{"formula": "Mg2Rh2Si", "sg": "P4/mbm", "case": "neutral Mg-on-Si antisite, 40-atom cell", "xc": "optB88-vdW", "density of states N(E) averaged over approximately EF ± 0.4 eV [states/eV per atom]": 0.368}
{"formula": "In₂AlAsSb₂", "sg": "Pm", "case": "neutral In-on-Al antisite (next to 2 As and 2 Sb), 24-atom cell, from the pure elements", "xc": "r²SCAN", "formation enthalpy [eV]": 0.09}
{"formula": "ordered MoVS₃.₅Se₀.₅", "sg": "P3m1", "case": "neutral Mo-on-vanadium antisite (next to 6 S), 36-atom cell", "xc": "PBEsol+DMFT", "largest paramagnetic-state d-shell local moment at long times [μB]": 0.488, "highest instantaneous on-site magnetic moment of the d electrons [μB]": 1.832}
{"formula": "L12 TiPd₃", "case": "(311) face, 3.5 Å film", "xc": "EAM (force field)", "specific surface energy [J m⁻²]": 1.84}